- Cs2ZnCl4 (Pnma), (010) surface, ending in half a plane of Cl over Cs2ZnCl2 and 2 Cl, from the bulk band edges: HSE ionization potential 7.86 eV
- Bi2Ga4O9 (Pbam), (001) surface, ending in half a plane of Bi2O2 over 2 O, from the bulk band edges: HSE ionization potential 5.89 eV